* O vacancy with added N near the amorphous Al2O3/amorphous In3GaZn2O8 interface, 0.6 Å from interface 2 on the amorphous In3GaZn2O8 side: r2SCAN meta-GGA (remark: one site in one model; a metastable level in HSE06; the glass itself may hold the carrier; includes a wider rearrangement of the stack; the same calculation in HSE06 missed its lab check) transition level above valence band of amorphous In3GaZn2O8 (+3/+2) 0.73 eV, transition level above valence band of amorphous In3GaZn2O8 (+2/+1) 0.47 eV
* interstitial O near the interface of amorphous HfO2 on amorphous In3GaZn2O8, 1.0 Å into the amorphous HfO2 from interface 1, bonded to 1 In + 2 O at charge +2, bonded to 1 Hf + 1 In + 1 Zn at charge -2: HISS (remark: one site in one model; one charge is only metastable; the glass itself may hold the carrier; the same calculation in HSE06 missed its lab check) transition level above valence band of amorphous In3GaZn2O8 (+2/+1) -0.22 eV